DFT (PBEsol) gives Sc2ZnAl3 (R-3m) a density of electronic states g(E) within roughly 0.2 eV on either side of the Fermi level of 0.719 states/eV per atom. DFT-LDA predicts that AgHg2InS4 (I-42m) has a lowest zone-centre optic mode frequency (negative when imaginary) of 21.28 cm-1. r²SCAN+SOC gives Ti3Cu4Ga2 (P-62m) a formation enthalpy of -0.3 eV/atom. PET-OMat-S (machine-learned potential) predicts that α-Sr2VO4 (I4/mmm) (+3% equibiaxial strain in (001), other strain components zero) has a lowest zone-centre optic mode frequency (negative when imaginary) of 51.26 cm-1. SevenNet-0 (machine-learned potential) gives Ca2MgTe2S (Immm) an isotropic shear modulus μ (Hill approximation) of 22.04 GPa, a polycrystalline Young's modulus (Hill) of 56.50 GPa, a νH of 0.281, a polycrystalline longitudinal elastic wave velocity vl of 4.342 km/s, a shear sound speed (polycrystalline) of 2.394 km/s and a Debye temperature ΘD from the average sound velocity of 261.0 K. DFT (PBEsol) gives La2CuC (Immm) (on the lattice of La2RuC) an electron-phonon mass enhancement parameter λ of 0.434 and an electronic mean free path ℓ at 300 K of 5.252 nm. DFT (r2SCAN) predicts that CsHO (Cmc2_1) has a crystal density of 4.474 g/cm³, an average distance from each atom to its closest neighbor of 1.642 angstrom and a mean bond length at the Cs site for 9-fold coordination of 3.075 angstrom. GW (G0W0 from r²SCAN) predicts that NaLiCdO2 (C2/m) (+2.25% equibiaxial strain in (001), other strain components zero) has a theoretical minimum direct energy gap of 2.530 eV. MACE-MPA-0 (machine-learned potential) predicts that MgZrNi4 (F-43m) has an isotropic shear modulus μ (Hill approximation) of 73.13 GPa, a polycrystalline Young's modulus (Hill) of 189.3 GPa, a C11 of 230.2 GPa, a C12 of 115.4 GPa, a C44 of 85.98 GPa and a νH of 0.295. hybrid DFT (HSE06) gives Cu2Sb (Fm-3m) (in the Rh2Sb lattice) a density of electronic states g(E) within roughly 0.2 eV on either side of the Fermi level of 0.297 states/eV per atom and an average electron speed at the Fermi level of 11.34 10⁵ m/s. WC predicts that Ta3W2Ni (P4/mmm) has a density of electronic states g(E) within roughly 0.2 eV on either side of the Fermi level of 1.067 states/eV per atom. PET-OMat-S (machine-learned potential) predicts that Hf2InC (R-3m) has a volume of 18 Å^3/atom.